Simulation summary

PBEsol+U gives Ba2TiZrO6 in P4/mmm, No. 123 (+2% [100] uniaxial strain, lateral dimensions fixed) an electron effective mass of 0.64 m₀.
r2SCAN predicts that Pb3SeO6 in Cmcm, No. 63 has an electron effective mass of 0.57 m₀.
PBE predicts that Pb2ZrSnO6 in P4/mmm, No. 123 has an electron effective mass of 0.30 m₀.
LDA predicts that Cs2LiVS4 in Fddd, No. 70 (uniaxial [010] strain of +2.4%) has an electron effective mass of 1.33 m₀.